First-principles data

Compound & Space group & System & Functional & Result \\
\hline
MnFe2Ni3 & P4/mmm & +0.8% biaxial strain in the (001) plane & MEAM (force field) & energy relative to the unstrained cell 1.390 meV/atom; mean in-plane stress, positive in tension 2.367 GPa \\
RbK2CrF7 & P4/mbm, #127 & - & PBE+U & net magnetic moment 0.18 μB per atom \\
LiLaNb2O7 & I-4m2 & - & DFT (PBEsol) & volume 13.3 Å³ per atom \\
Ba$_2$TiSnO$_6$ (barium titanium tin oxide) & Pmm2 & - & DFT (PBEsol) & volume 13.4 Å³ per atom \\